Calculated properties

compound & space group & system & functional & result \\
\hline
Sr3Y2Sb4 & C2/c & no spin & r2SCAN meta-GGA & D$_{calc}$ 5.26 g/cc; cohesive energy per atom 3.95 eV atom⁻¹ \\
Ag$_{2}$InGe & P2$_{1}$/m, monoclinic & - & r2SCAN meta-GGA & D$_{calc}$ 8.27 g/cc; ΔE vs. competing phases 35 meV atom⁻¹; cohesive energy per atom 3.01 eV atom⁻¹; total density of states (TDOS) at E$_{F}$ 0.24 per eV per atom \\
Nd$_{2}$PdPb & Pnma, orthorhombic & - & r2SCAN meta-GGA & D$_{calc}$ 8.86 g/cc; ΔE vs. competing phases 53 meV atom⁻¹; total density of states (TDOS) at E$_{F}$ 0.60 per eV per atom \\
BaSrGa$_{2}$Se$_{5}$ & P$\bar{1}$, triclinic & - & r2SCAN meta-GGA & D$_{calc}$ 4.65 g/cc; ΔE vs. competing phases 77 meV atom⁻¹; cohesive energy per atom 3.91 eV atom⁻¹ \\
KMn$_{2}$F$_{6}$ & Fm$\bar{3}$m, cubic & - & r2SCAN+U & D$_{calc}$ 3.37 g/cc; ΔE vs. competing phases 20 meV atom⁻¹; total density of states (TDOS) at E$_{F}$ 0.15 per eV per atom \\
Ni3GaAs3 & Pmn21 & - & r2SCAN+rVV10 & D$_{calc}$ 7.70 g/cc; ΔE vs. competing phases 47 meV atom⁻¹; cohesive energy per atom 4.16 eV atom⁻¹; total density of states (TDOS) at E$_{F}$ 0.36 per eV per atom \\
MnTiO4 & I41md & - & r2SCAN+U & D$_{calc}$ 4.68 g/cc; ΔE vs. competing phases 21 meV atom⁻¹ \\
Mn$_{3}$Ir$_{5}$Al$_{4}$ & P4mm, tetragonal & - & r2SCAN meta-GGA & D$_{calc}$ 12.48 g/cc; cohesive energy per atom 5.75 eV atom⁻¹; total density of states (TDOS) at E$_{F}$ 0.247 per eV per atom \\
ordered Cd$_{0.2}$Zn$_{0.8}$O & Pmn2$_{1}$, orthorhombic & - & r2SCAN meta-GGA & D$_{calc}$ 6.20 g/cc; ΔE vs. competing phases 15 meV atom⁻¹; cohesive energy per atom 3.66 eV atom⁻¹ \\
Al$_{2}$MoO$_{5}$ & C2/m, monoclinic & - & r2SCAN meta-GGA & D$_{calc}$ 4.54 g/cc; ΔE vs. competing phases 118 meV atom⁻¹; cohesive energy per atom 6.12 eV atom⁻¹ \\
ZnNbN & Pmm2 & - & r2SCAN meta-GGA & D$_{calc}$ 7.70 g/cc; ΔE vs. competing phases 119 meV atom⁻¹; cohesive energy per atom 5.00 eV atom⁻¹; total density of states (TDOS) at E$_{F}$ 0.15 per eV per atom \\
MnScThO$_{5}$ & P$\bar{1}$, triclinic & - & r2SCAN+U & D$_{calc}$ 6.88 g/cc; ΔE vs. competing phases 87 meV atom⁻¹ \\
SnMoN & P$\bar{3}$, trigonal & - & r2SCAN+rVV10 & D$_{calc}$ 6.53 g/cc; ΔE vs. competing phases 93 meV atom⁻¹; cohesive energy per atom 5.07 eV atom⁻¹; total density of states (TDOS) at E$_{F}$ 0.30 per eV per atom \\
LuCo$_{2}$Sn & Fm$\bar{3}$m, cubic & - & r2SCAN meta-GGA & D$_{calc}$ 10.59 g/cc; cohesive energy per atom 4.51 eV atom⁻¹; total density of states (TDOS) at E$_{F}$ 0.254 per eV per atom \\
ScGa$_{5}$As & P$\bar{1}$, triclinic & - & r2SCAN meta-GGA & D$_{calc}$ 5.52 g/cc; ΔE vs. competing phases 95 meV atom⁻¹; cohesive energy per atom 3.37 eV atom⁻¹; total density of states (TDOS) at E$_{F}$ 0.23 per eV per atom \\
Mo2O3 & R-3c & - & r2SCAN+U & D$_{calc}$ 6.72 g/cc; ΔE vs. competing phases 68 meV atom⁻¹ \\
Zr9B10N4 & P-6m2 & - & r2SCAN meta-GGA & D$_{calc}$ 6.52 g/cc; ΔE vs. competing phases 9 meV atom⁻¹; cohesive energy per atom 7.12 eV atom⁻¹; total density of states (TDOS) at E$_{F}$ 0.17 per eV per atom \\
VMoF8 & P-1 & - & r2SCAN+U+rVV10 & D$_{calc}$ 3.59 g/cc; ΔE vs. competing phases 6 meV atom⁻¹ \\
CuAu$_{2}$TiSe$_{4}$ & P2$_{1}$/m, monoclinic & - & r2SCAN+rVV10 & D$_{calc}$ 7.67 g/cc; ΔE vs. competing phases 56 meV atom⁻¹; cohesive energy per atom 3.94 eV atom⁻¹; total density of states (TDOS) at E$_{F}$ 0.14 per eV per atom \\
MoSe & R$\bar{3}$m, rhombohedral & - & r2SCAN+rVV10 & D$_{calc}$ 7.52 g/cc; ΔE vs. competing phases 371 meV atom⁻¹; cohesive energy per atom 4.55 eV atom⁻¹; total density of states (TDOS) at E$_{F}$ 0.55 per eV per atom \\
B13O6S9 & P321 & - & r2SCAN+rVV10 & D$_{calc}$ 2.44 g/cc; ΔE vs. competing phases 39 meV atom⁻¹; cohesive energy per atom 5.72 eV atom⁻¹ \\
La$_{2}$AlSe$_{5}$ & P2$_{1}$/c, monoclinic & - & r2SCAN+rVV10 & D$_{calc}$ 5.85 g/cc; ΔE vs. competing phases 46 meV atom⁻¹; cohesive energy per atom 5.00 eV atom⁻¹ \\
BeSnN$_{2}$ & P2$_{1}$, monoclinic & - & r2SCAN+rVV10 & D$_{calc}$ 5.78 g/cc; cohesive energy per atom 4.72 eV atom⁻¹ \\
Ca$_{7}$Ni$_{20}$H$_{23}$ & Cmmm, orthorhombic & - & r2SCAN meta-GGA & D$_{calc}$ 5.42 g/cc; ΔE vs. competing phases 27 meV atom⁻¹; cohesive energy per atom 3.57 eV atom⁻¹; total density of states (TDOS) at E$_{F}$ 0.38 per eV per atom \\
YCoGe & P4/nmm, tetragonal & - & r2SCAN meta-GGA & D$_{calc}$ 6.56 g/cc; ΔE vs. competing phases 7 meV atom⁻¹; cohesive energy per atom 4.89 eV atom⁻¹; total density of states (TDOS) at E$_{F}$ 0.32 per eV per atom \\
marcasite lithium superoxide & Pnnm, orthorhombic & - & r2SCAN meta-GGA & D$_{calc}$ 2.40 g/cc; ΔE vs. competing phases 42 meV atom⁻¹; cohesive energy per atom 3.39 eV atom⁻¹ \\
AuTaSe & C2/m, monoclinic & - & r2SCAN+rVV10 & D$_{calc}$ 13.21 g/cc; ΔE vs. competing phases 60 meV atom⁻¹; cohesive energy per atom 5.42 eV atom⁻¹; total density of states (TDOS) at E$_{F}$ 0.39 per eV per atom \\
PNTe & P1, triclinic & - & r2SCAN+rVV10 & D$_{calc}$ 4.84 g/cc; ΔE vs. competing phases 99 meV atom⁻¹; cohesive energy per atom 3.76 eV atom⁻¹; total density of states (TDOS) at E$_{F}$ 0.18 per eV per atom \\
Cs$_{3}$AgO & Pm$\bar{3}$m, cubic & - & r2SCAN meta-GGA & D$_{calc}$ 4.31 g/cc; ΔE vs. competing phases 108 meV atom⁻¹; cohesive energy per atom 2.15 eV atom⁻¹; total density of states (TDOS) at E$_{F}$ 0.12 per eV per atom \\
Bi$_{2}$GeSe$_{4}$ & R$\bar{3}$m, rhombohedral & - & r2SCAN+rVV10 & D$_{calc}$ 7.08 g/cc; cohesive energy per atom 3.21 eV atom⁻¹ \\
Ba$_{2}$GeO$_{3}$ & Pnma, orthorhombic & - & r2SCAN meta-GGA & D$_{calc}$ 5.65 g/cc; ΔE vs. competing phases 0 meV atom⁻¹; cohesive energy per atom 5.27 eV atom⁻¹ \\
ThRu$_{3}$B$_{2}$ & P6/mmm, hexagonal & - & r2SCAN meta-GGA & D$_{calc}$ 11.41 g/cc; ΔE vs. competing phases 18 meV atom⁻¹; cohesive energy per atom 6.75 eV atom⁻¹; total density of states (TDOS) at E$_{F}$ 0.64 per eV per atom \\